tetragonal NaAgGaAlO4 (space group I-4)
functional: DFT-PBEsol
remark: doubtful: the cell and its end members may not have kept one structure
alloy formation enthalpy from the I-4 parent compounds Ag2GaAlO4 and Na2GaAlO4: 1.822 meV per atom